First-principles data

Crystal	Case	Functional	Remark	Reaction energy for chemisorption from the gas, with reaction at the surface (negative = exothermic) [eV]
adsorbed SiCl4 on CH3-terminated amorphous SiO2, with 4.1 CH3 per nm² bonded to surface Si	coverage 0.69 per nm², reacted: split into SiCl3 (on O) and Cl (on Si), 1 Si-Cl bond opened	ωB97M-V//r²SCAN+rVV10	not checked against measurements; one small patch, and a learned potential made the glass; other products may be lower	-1.86
C2H4 adsorption on Si(100)-2×1 with a single H on each atom of every dimer	coverage 0.85 per nm², reacted: C2H5 (with H from the surface, on Si)	HSE06-D3//r²SCAN+rVV10	not checked against measurements; other products may be lower	-1.77